{"formula": "Sr4CdS5", "sg": "I4/mmm", "xc": "PBEsol", "remark": "without LO-TO splitting", "ω_max(Γ) [1/cm]": 321}
{"formula": "Ti2AgIn", "sg": "P4/mmm", "xc": "HSE06", "net magnetization [μ_B/atom]": 0.51}
{"formula": "ordered AlP0.5As0.5", "sg": "P3m1", "xc": "GFN1-xTB (tight binding)", "remark": "without LO-TO splitting", "ω_max(Γ) [1/cm]": 431}
{"formula": "tetradymite Bi2Te2S", "case": "under +3.38% shear between [1-100] and [0001]", "xc": "r²SCAN+rVV10", "strain energy per atom [meV per atom]": 1.554, "shearing stress [GPa]": 0.419}
{"formula": "Ca2BrCl7", "sg": "P1", "xc": "optB88-vdW", "volume per atom [Å^3/atom]": 26.4}
{"formula": "Cs3OI", "sg": "Pm-3m", "xc": "LC-ωPBE", "calculated lowest direct bandgap [eV]": 6.556}
{"formula": "In2Ga2Se3S", "sg": "Pm", "xc": "PBEsol", "E_f [eV atom⁻¹]": -0.42}
{"formula": "Na2CdI4", "sg": "I-42m", "xc": "PBEsol", "compression modulus [GPa]": 3}
{"formula": "rock-salt niobium monocarbide", "sg": "Fm-3m", "case": "+2.25% strain applied along the [111] axis", "measured": "unstrained NbC (Fm-3m): zone-centre TO phonon = 17 THz (zone-centre optical mode, TO and LO not distinguished)", "xc": "BEEF-vdW", "remark": "without LO-TO splitting", "ω_max(Γ) [1/cm]": 501}
{"formula": "MoV2B6", "sg": "P6/mmm", "xc": "r²SCAN", "calculated bandgap energy [eV]": 0.00}
{"formula": "FePb", "sg": "P6/mmm", "xc": "MACE-MPA-0 (machine-learned potential)", "E_f [eV atom⁻¹]": 0.39}
{"formula": "Pb4CdS3Se2", "sg": "I4mm", "xc": "r²SCAN+SOC", "E_f [eV atom⁻¹]": -0.57}
{"formula": "CaGeIn4O8", "sg": "R3m", "xc": "PBEsol", "E_f [eV atom⁻¹]": -1.73}
{"formula": "Au3Si", "sg": "Pm-3m", "xc": "MACE-MPA-0 (machine-learned potential)", "volume per atom [Å^3/atom]": 17.4}
{"formula": "Ag4Al3", "sg": "Immm", "case": "-1% biaxial strain in the (001) plane", "xc": "BEEF-vdW", "volume per atom [Å^3/atom]": 17.1}
{"formula": "ReAlGe", "sg": "P4/nmm", "xc": "PET-OMAD-S (machine-learned potential)", "min. optical phonon freq. at Γ (imag. as negative) [1/cm]": 116.7, "mean phonon thermal conductivity κ_ph at a temperature of 300 K [W/(m·K)]": 15.19, "lattice thermal conductivity perpendicular to the c axis at room temperature [W/(m·K)]": 16.89, "κ_L along the c axis at room temperature [W/(m·K)]": 11.81, "orientation-averaged phonon thermal conductivity at room temperature for isotopically pure material [W/(m·K)]": 15.71}